Computed values

monoclinic La5Y2In4 (P2/m) by r²SCAN => states at the Fermi level per eV per atom of its element (La 5d) 0.96, states at the Fermi level per eV per atom of its element (La 4f) 0.11, states at the Fermi level per eV per atom of its element (Y 4d) 0.93, states at the Fermi level per eV per atom of its element (In 5s) 0.028, states at the Fermi level per eV per atom of its element (In 5p) 0.29
orthorhombic Fe5IrAl6 (Cmmm) by r²SCAN => states at the Fermi level per eV per atom of its element (Fe 3d) 0.45, states at the Fermi level per eV per atom of its element (Ir 5d) 0.17, states at the Fermi level per eV per atom of its element (Al 3p) 0.10
monoclinic BaAu4Al (C2/m) by r²SCAN => states at the Fermi level per eV per atom of its element (Ba 5d) 0.37, states at the Fermi level per eV per atom of its element (Au 5d) 0.055, states at the Fermi level per eV per atom of its element (Al 3p) 0.42
monoclinic Sr8TlIn2 (C2/m) by r²SCAN => states at the Fermi level per eV per atom of its element (Sr 4d) 0.28, states at the Fermi level per eV per atom of its element (Tl 6s) 0.008, states at the Fermi level per eV per atom of its element (Tl 6p) 0.21, states at the Fermi level per eV per atom of its element (In 5s) 0.008, states at the Fermi level per eV per atom of its element (In 5p) 0.16
rhombohedral TiBe3 (R-3m) by r²SCAN => states at the Fermi level per eV per atom of its element (Ti 3d) 0.81
Pd8ZnP2 (C2/m) by r²SCAN => states at the Fermi level per eV per atom of its element (Pd 4d) 0.23, states at the Fermi level per eV per atom of its element (Zn 3d) 0.007, states at the Fermi level per eV per atom of its element (P 3p) 0.36
Ca3Ga4Ge4 (C2/m) by r²SCAN => states at the Fermi level per eV per atom of its element (Ca 3d) 0.24, states at the Fermi level per eV per atom of its element (Ga 4s) 0.065, states at the Fermi level per eV per atom of its element (Ga 4p) 0.20, states at the Fermi level per eV per atom of its element (Ge 4s) 0.021, states at the Fermi level per eV per atom of its element (Ge 4p) 0.18
cubic Er3Ni6Ga2 (Im-3m) by r²SCAN => states at the Fermi level per eV per atom of its element (Er 5d) 0.63, states at the Fermi level per eV per atom of its element (Ni 3d) 0.41, states at the Fermi level per eV per atom of its element (Ga 4s) 0.036, states at the Fermi level per eV per atom of its element (Ga 4p) 0.57